Simulation summary

InScN2, (110)-oriented film, about 9 Å thick ({100} on the underlying cubic axes), with Y for the outermost Sc by HSEsol -> ionization potential 3.74 eV
Al6MoW in P-1 by GGA-PBE -> net moment 0.12 μB per atom
B2 TiCo in Pm-3m, (110) surface, 10.5 Å film by r²SCAN (remark: doubtful) -> density of states within about 0.2 eV of the Fermi level 0.604 states/eV per atom, spin polarisation near the Fermi level 32.81 %, largest spin moment on one atom 1.361 μB
MoHfO5 (010) surface in Cm, 3.8 Å film by GGA-PBEsol -> electron affinity 4.30 eV
AlB2 in P6/mmm, (11-20) surface, 7.5 Å film by LDA -> density of states within about 0.2 eV of the Fermi level 0.176 states/eV per atom
beta-Sn (100) surface in I41/amd, 14.8 Å film by GGA-PBE -> surface energy 0.43 J/m² [measured: Sn (I41/amd): mean surface energy 0.685 J/m² (in Sn vapour, wire stretching)]
KSbO3 in R-3, (11-20) surface, 5.4 Å film by GGA-PBE (remark: doubtful: it includes the strain energy of another functional's geometry) -> surface energy 0.57 J/m²
ZnMg3Ge4O12 in C2 by SevenNet-l3i5 (machine-learned potential) -> bulk modulus 110 GPa
Nb3S2O2 in Pm by LDA -> density of states within about 0.4 eV of the Fermi level 0.389 states/eV per atom
phenacite-type Ge3N4 (0001) surface, 7.8 Å film by GGA-PBEsol -> ionization potential 6.00 eV
GeSi2N4 (010) surface in P21/m, 7.4 Å film by GGA-PBEsol -> ionization potential 5.87 eV
VMoS2Se2 in P-6m2, neutral Mo vacancy, 24-atom cell by PBE+D3(BJ) -> mean outward shift of the defect site's first shell of neighbours 0.020 Å, largest shift of a host atom 0.047 Å
NbTaK2O6 in P4/mmm by LDA -> theoretical band gap 1.76 eV [measured: KTa0.5Nb0.5O3 (alloy): band gap 3.6 eV]
Ga2Al4In2As5N3 in Pm by PET-MAD-S 1.6 (machine-learned potential) -> volume 18.7 Å³ per atom
In2Ni3S2 in R-3m, Ga at the In position (Ga_In) (6-fold site), 1 in 8 by GGA-PBE -> lattice constant a 5.438 Å, lattice constant c 13.46 Å, mean distance from the doped site to its 6 nearest neighbours 2.644 Å, change in volume per atom -1.315 %
CuAu6 in R-3m by GGA-PBE -> lattice constant a 2.905 Å, lattice constant c 49.51 Å, density 17.15 g/cm³, mean distance to the nearest neighbour 2.814 Å, shortest distance between two atoms 2.693 Å
Na in Pm-3n by GGA-PBE -> density of states within about 0.2 eV of the Fermi level 0.466 states/eV per atom
PdNi in R-3m, (11-20) surface, 8.0 Å film by GGA-PBEsol -> work function 4.78 eV
BiPO4 (001) surface in Cmcm, 14.4 Å film by HSE06@PBE -> ionization potential 8.34 eV
ZnSn3O4 in I4mm, sheet, 3 layers by B3LYP (remark: doubtful) -> electron affinity 3.19 eV
SnS in Pnma, (010) surface, 4.0 Å film by HSE03 -> theoretical band gap 1.68 eV [measured: bulk SnS (Pnma): band gap 1.08 eV (300 K, optical absorption)]
GeCrTe3, isolated sheet by GGA-PBEsol -> ionization potential 4.87 eV
InAlSc2N4 in Cmmm by optB88-vdW -> bulk modulus 189 GPa
collapsed tetragonal Fe2CaAs2 (101) surface, 11.0 Å film by GGA-PBEsol (remark: doubtful) -> density of states within about 0.2 eV of the Fermi level 1.044 states/eV per atom
HfTiO4 in P21212, (010) surface, 7.6 Å film by HSEsol -> theoretical band gap 4.18 eV [measured: HfTiO4 (orthorhombic, Pbcn): optical gap 3.42 eV (nanostructure, nanocrystalline sputtered film, allowed indirect transition, optical transmission)]
Al3Ga2Sc3N8 in Pm by GGA-PBEsol -> energy of formation -1.32 eV per atom
InGaAsSb in P3m1, under +0.5% of biaxial strain in the (0001) plane (on the ordered crystal's own axes) by GGA-PBE -> lattice constant a 4.393 Å, lattice constant c 7.247 Å
Zn2MgS2Se in P3m1, neutral missing Mg atom (v_Mg), 24-atom cell, from the pure elements by GGA-PBE (remark: doubtful: it includes the strain energy of another functional's geometry) -> defect formation energy 5.03 eV
monoclinic ZrLi2O3 (010) surface in C2/c, 9.1 Å film by BLYP -> electron affinity 2.10 eV
CsCl-type FeCo (110) surface, 8.0 Å film by GGA-PBE -> density of states within about 0.2 eV of the Fermi level 0.679 states/eV per atom, spin polarisation near the Fermi level -54.35 %, largest spin moment on one atom 2.913 μB
Ti4Si3Ge in Cmmm by PET-OMAD-S (machine-learned potential) -> shear modulus (Hill average) 47.28 GPa, Young's modulus (Hill average) 126.1 GPa
SrGe2 (11-20) surface in P-3m1, 6.2 Å film by GGA-PBEsol -> work function 3.66 eV